PET-OMAD-S (machine-learned potential) gives MgZnMo₂O₈ in P2 an enthalpy of mixing ΔH_mix from the P2/c end members ZnMoO₄ and MgMoO₄ of -0.492 meV per atom.